Calculated properties

## La5YO9 (R3)
PBE results
calculated max. energy gap near E$_F$: 3.959 eV
calculated E$_{gap}$ (HOMO-LUMO): 3.959 eV

## Si3Ge2Sn (Imm2), neutral Si-on-Sn antisite, 30-atom cell
r2SCAN results
calculated max. energy gap near E$_F$: 0.535 eV
calculated E$_{gap}$ (HOMO-LUMO): 0.535 eV

## GeSiN$_2$O (Cm, No. 8), gallium dopant on a silicon site, x_Ga = 16.7%
PBE results
remark: doubtful
calculated max. energy gap near E$_F$: 3.094 eV

## ScSi$_2$NbO$_8$ (I$\bar{4}$m2, No. 119), indium dopant on a silicon site (site 2 of 2), 1 out of 6
optB88-vdW results
calculated max. energy gap near E$_F$: 2.569 eV
calculated E$_{gap}$ (HOMO-LUMO): 0.000 eV